First-principles data

hexagonal Zr₄GaSnC₂ (P6̄m2, hexagonal), (112̄0) facet, 8.3 Å thick layer | HSE06 | electronic density of states near the Fermi level (within about 0.2 eV): 0.448 states/eV per atom
Sc2SbS (Pnma), (001) surface, 19.6 Å film | PBEsol | electronic density of states near the Fermi level (within about 0.2 eV): 0.664 states/eV per atom
orthorhombic Au₂AgIn₂ (Pmmn, orthorhombic), (100) facet, 9.2 Å thick layer | OFR2 | electronic density of states near the Fermi level (within about 0.2 eV): 0.345 states/eV per atom
orthorhombic TaPt (Pmma, orthorhombic), (100) facet, 11.5 Å thick layer | r2SCAN+rVV10 | electronic density of states near the Fermi level (within about 0.2 eV): 0.890 states/eV per atom
TaV5W6, (001) film, about 13 Å thick ({110} on the underlying cubic axes), with Hf for the outermost V | HSE06 | electronic density of states near the Fermi level (within about 0.2 eV): 0.654 states/eV per atom
rhombohedral Y₂PdSe (R3̄m, rhombohedral), (112̄0) facet, 3.9 Å thick layer | r²SCAN | electronic density of states near the Fermi level (within about 0.2 eV): 0.448 states/eV per atom
cubic RhNiCuZn (F4̄3m, cubic), (110) facet, 4.1 Å thick layer | HSE06 | electronic density of states near the Fermi level (within about 0.2 eV): 0.296 states/eV per atom | spin polarisation of the electronic states near the Fermi level: -3.17 % | maximum atom-resolved spin moment: 0.998 μ_B
D03 trimanganese silicide | LDA | electronic density of states near the Fermi level (within about 0.2 eV): 1.248 states/eV per atom | average band velocity magnitude at EF: 1.669 10⁵ m/s | spin polarisation of the electronic states near the Fermi level: 51.84 % | maximum atom-resolved spin moment: 1.803 μ_B [experimental value: ordered moment 0.19 μB (DO3, for Mn, A,C site)]
rhombohedral AuSn₂Sb (R3̄m, rhombohedral), (112̄0) facet, 4.2 Å thick layer | r²SCAN | electronic density of states near the Fermi level (within about 0.2 eV): 0.467 states/eV per atom
YPd2ZnGa2 (P-3m1), (11-20) surface, 8.5 Å film | HISS (remark: doubtful) | electronic density of states near the Fermi level (within about 0.2 eV): 0.355 states/eV per atom
Sc2Fe3Al (P63/mmc), (10-10) surface, 4.3 Å film | HSE06 | electronic density of states near the Fermi level (within about 0.2 eV): 0.340 states/eV per atom | spin polarisation of the electronic states near the Fermi level: -20.31 % | maximum atom-resolved spin moment: 2.678 μ_B
cubic Mn₂CoZn (F4̄3m, cubic), (110) facet, 8.0 Å thick layer | PBEsol (remark: doubtful) | electronic density of states near the Fermi level (within about 0.2 eV): 0.952 states/eV per atom | spin polarisation of the electronic states near the Fermi level: -12.14 % | maximum atom-resolved spin moment: 3.392 μ_B
tetragonal NbRh₈ (I4/mmm, tetragonal), (001) facet, 5.7 Å thick layer | r²SCAN | electronic density of states near the Fermi level (within about 0.2 eV): 1.564 states/eV per atom
Sc2Rh6B (Fm-3m), (111) surface, 13.7 Å film | HSEsol | electronic density of states near the Fermi level (within about 0.2 eV): 0.580 states/eV per atom
tetragonal LaPd₂SbP (P4/nmm, tetragonal), (100) facet, 8.9 Å thick layer | HSE06 | electronic density of states near the Fermi level (within about 0.2 eV): 0.368 states/eV per atom
tetragonal Sc₅CN₄ (I4/m, tetragonal) | PBEsol | electronic density of states near the Fermi level (within about 0.2 eV): 0.306 states/eV per atom | Voigt–Reuss–Hill shear modulus: 139.1 GPa | isotropic Young's modulus in the Voigt–Reuss–Hill (VRH) scheme: 339.2 GPa | C11: 381.4 GPa | C12: 108.8 GPa | C13: 109.9 GPa
trigonal HfTi₃Bi₂P₂ (P3m1, trigonal) | PBEsol | electronic density of states near the Fermi level (within about 0.2 eV): 0.381 states/eV per atom | Voigt–Reuss–Hill shear modulus: 66.78 GPa | isotropic Young's modulus in the Voigt–Reuss–Hill (VRH) scheme: 168.1 GPa | C11: 178.1 GPa | C12: 77.26 GPa | C13: 87.63 GPa
Nb8W (I4/mmm), (110) surface, 6.9 Å film | PBEsol | electronic density of states near the Fermi level (within about 0.2 eV): 1.144 states/eV per atom
Y3C, (11-20) film, about 7 Å thick | PBEsol | electronic density of states near the Fermi level (within about 0.2 eV): 0.977 states/eV per atom
trigonal NiCuSb₂ (P3̄m1, trigonal), (101̄0) facet, 14.0 Å thick layer | r²SCAN | electronic density of states near the Fermi level (within about 0.2 eV): 0.384 states/eV per atom
trigonal Ni₂AgIn₂ (P3m1, trigonal), (112̄0) facet, 8.6 Å thick layer | HSEsol (remark: doubtful) | electronic density of states near the Fermi level (within about 0.2 eV): 0.441 states/eV per atom
trigonal La₃Bi₂S (P3̄m1, trigonal), (112̄0) facet, 4.5 Å thick layer | PBEsol | electronic density of states near the Fermi level (within about 0.2 eV): 0.467 states/eV per atom
tetragonal WCu₄Al₃ (P4/mmm, tetragonal), (110) facet, 5.8 Å thick layer | PBEsol | electronic density of states near the Fermi level (within about 0.2 eV): 0.401 states/eV per atom
orthorhombic Ti₂MoGe₆ (C222, orthorhombic), (001) facet, 20.1 Å thick layer | r2SCAN+rVV10 | electronic density of states near the Fermi level (within about 0.2 eV): 0.553 states/eV per atom